Simulation summary

compound  symmetry  case  theory  remark  result
SiH2(NEt2)2 adsorbed on Si0.5Ge0.5(100)-(2×1), with one H on each dimer atom  -  coverage 0.41 per nm², intact  rev-vdW-DF2//r²SCAN+rVV10  not checked against measurements; one random arrangement of the alloy  adsorption energy E_ads (negative = exothermic) -0.59 eV
gas-phase reaction Sn(vinyl)Cl3 → SnCl3 + vinyl  -  -  a collision-limit estimate on PBE0-D3(BJ)  not checked against measurements  upper bound on log10(k∞/s⁻¹) at 200 °C -13.6; upper bound on log10(k∞/s⁻¹) at 300 °C -7.9; upper bound on log10(k∞/s⁻¹) at 400 °C -3.9
clean Cu(111) surface  -  C atom (bonded to 3 H and C) of intact adsorbed Si(nPr)(OMe)3, adsorption density 0.67 nm⁻²  PBEsol ΔSCF on r²SCAN+rVV10 geometries  not checked against measurements; the hole is probably overscreened in this small cell  core-level C 1s binding-energy shift (relative to C bonded to 3 H and C in gaseous Si(nPr)(OMe)3, after adding the adsorbate-free surface's work function) -0.57 eV
AuCu3-type YSn3  Pm-3m  -  PBEsol  not checked against measurements  specific Sharvin conductance, (001) plane 0.846 ×10¹⁵ S/m²; specific Sharvin conductance, (110) plane 0.815 ×10¹⁵ S/m²; specific Sharvin conductance, (111) plane 0.810 ×10¹⁵ S/m²; ⟨G/A⟩ in the ballistic limit, averaged over all plane normals 0.827 ×10¹⁵ S/m²